First-principles data

We ran WC on ordered Ca2Mg0.5Cd0.5PAs [#8] (remark: doubtful: it includes the strain energy of another functional's geometry) and found that its Ca2MgPAs–Ca2CdPAs mixing energy (Cmc21 endmembers as reference) is 0.202 meV per atom.